DFT results

With HSEsol, we obtain for zinc-blende BP in F-43m (+1.12% shear strain between [110] and [001]) a calculated energy gap of 1.85 eV. In experiments on unstrained BP (adamantine, F-43m), the band gap is 2.0 eV (300 K).

With PET-OMAD-S (machine-learned potential), we obtain for Ga₄SbAs₃ in #215 a VRH shear modulus G of 35.71 GPa, an aggregate Young's modulus Y (VRH) of 89.41 GPa, a second-order elastic constant C11 of 92.36 GPa, a second-order elastic constant C12 of 43.91 GPa, a second-order elastic constant C44 of 46.32 GPa and a polycrystalline Poisson's ratio ν (Hill average) of 0.252.

Calculations on Ag3Au in Fm-3m with DFT (PBEsol) yield a volumetric mass density of 12.83 g/cm^3, an average nearest-neighbor distance of 2.797 Å, a length of lattice vector a of 6.459 Å and an average of the 8 shortest interatomic distances from the Ag site of 2.797 Å.

Calculations on InAlP₂ in #166 with DFT (PBE) yield a volume of 19.0 Å3/atom.

With GFN1-xTB (tight binding), we obtain for Si₂GeSn in #25 (+0.75% biaxial strain in the (001) plane) a lowest zone-centre optic mode frequency (negative when imaginary) of 58.87 1/cm.

With DFT-LDA, we obtain for Hf2InC in P63/mmc (on the lattice of Ti2InC) a calculated energy gap of 0.00 eV. In experiments on unstrained Hf2InC (211 MAX phase, P63/mmc), the band gap is 0 eV (a metal, no gap).

With DFT (PBEsol), we obtain for HfMoC in #160 (remark: without LO-TO splitting) a top zone-centre optical mode of 656 1/cm.

Calculations on tetragonal PbTiO3 in P4mm (+2% biaxial strain in the (001) plane) with r2SCAN meta-GGA yield a hole conductivity effective mass (directional harmonic mean) of 0.519 m_e, a strain-induced change in total energy of 4.003 meV/atom and an average in-plane normal stress (+ tensile, − compressive) of 2.905 GPa.

Calculations on TiSiC₂ in #156 (-1% uniaxial strain along [1-100]) with MACE-MPA-0 (machine-learned potential) yield a strain-induced change in total energy of 0.600 meV/atom and a stress along the uniaxial loading direction (positive for tension) of -1.731 GPa.

Calculations on CdHgSe₂ in #156 with DFT (PBE) yield a volume of 30.2 Å3/atom.

Calculations on chalcopyrite-type LiPN₂ (at 5 GPa) with PBE0@PBE yield a calculated smallest direct gap of 6.590 eV.

Calculations on TiCoAs in #216 (on the lattice of TiCoSb) with DFT (PBEsol) yield an average nearest-neighbor distance of 2.519 Å and an average of the 4 shortest interatomic distances from the As site of 2.519 Å.

With DFT (PBEsol), we obtain for rock-salt calcium sulfide in #225 (-2% uniaxial strain along [001]) a volumetric mass density of 2.721 g/cm^3, an average nearest-neighbor distance of 2.759 Å, a min. Ca–1NN distance of 2.759 Å, a first-shell Ca bond distance (max.) of 2.824 Å and a ⟨ε_⊥⟩ of 0.294 %. In the lab, unstrained CaS (oldhamite, cubic, Fm-3m) shows a density of 2.59 g/cm³.

Calculations on Al₃AsSb₂ in #119 with PET-OMat-S (machine-learned potential) yield a VRH shear modulus G of 31.52 GPa, an aggregate Young's modulus Y (VRH) of 79.08 GPa, a second-order elastic constant C11 of 101.8 GPa, a second-order elastic constant C12 of 20.88 GPa, a second-order elastic constant C13 of 38.81 GPa and a second-order elastic constant C33 of 82.24 GPa.

Calculations on 2H-silicon (+2% biaxial strain in the (0001) plane) with spline MEAM (force field) yield a strain-induced change in total energy of 11.17 meV/atom and an average in-plane normal stress (+ tensile, − compressive) of 4.510 GPa.

Calculations on Sr₂ZnN₂ in #139 (on the lattice of Ca2ZnN2) with DFT (PBE) yield a calculated energy gap of 0.61 eV.